Computed values

crystal & theory & remark & rate per path of hopping along the step's foot (25 °C) [s⁻¹] & rate per path of hopping along the step's foot (100 °C) [s⁻¹] & rate per path of hopping along the step's foot (250 °C) [s⁻¹] & rate per path of hopping along the step's foot (400 °C) [s⁻¹] \\
\hline
single Cu adatom at an Sn-substituted A-type step of Cu(111), with every second edge atom replaced by Sn & transition-state theory on PBEsol with r²SCAN+rVV10's prefactor & the same calculation in r2SCAN+rVV10 missed its lab check on barriers; the adatom is metastable, as it's lower once it enters or rearranges the surface; the added element's arrangement is assumed & 6.8e+07 & 5.9e+08 & 7e+09 & 2.7e+10 \\
one adsorbed Ir atom at a B-type step (triangular microfacet) of Ir(111) with an alternating Ir–Mn step edge & transition-state theory on PBEsol & the same calculation in r2SCAN+rVV10 missed its lab check on barriers; the adatom is metastable, as it's lower once it enters or rearranges the surface; the added element's arrangement is assumed; the prefactor is assumed, and may be tenfold off & 0.15 & 69 & 73000 & 3.5e+06 \\